Boltzmann transport at a constant relaxation time (r2SCAN's bands fitted to HSE06's, with spin-orbit coupling) run on orthorhombic La2BiO2 in Cmce, orthorhombic, temperature: 300, bands: hse06, doping: 20 finished: Seebeck coefficient with 10²⁰ electrons per cm³ at 300 K from the bands alone = -202 μV/K, conductivity mass with 10²⁰ electrons per cm³ at 300 K = 0.50 mₑ, complexity factor with 10²⁰ electrons per cm³ at 300 K = 8.6, peak power factor with electrons at 300 K for 10 fs = 23.8 μW/(cm K²), peak power factor with electrons at 300 K for 10 fs along the best axis = 38.1 μW/(cm K²), ratio of the best axis's peak power factor with electrons at 300 K to the worst axis's at that doping = 22.5
Boltzmann transport at a constant relaxation time (r2SCAN's bands fitted to HSE06's, with spin-orbit coupling) run on tetragonal SrSnSb2 in I-42d, tetragonal, temperature: 300, bands: hse06, doping: 20 finished: Seebeck coefficient with 10²⁰ electrons per cm³ at 300 K from the bands alone = -121 μV/K, conductivity mass with 10²⁰ electrons per cm³ at 300 K = 0.53 mₑ, complexity factor with 10²⁰ electrons per cm³ at 300 K = 2.5, peak power factor with electrons at 300 K for 10 fs = 7.9 μW/(cm K²), peak power factor with electrons at 300 K for 10 fs along the best axis = 7.9 μW/(cm K²), ratio of the best axis's peak power factor with electrons at 300 K to the worst axis's at that doping = 1.0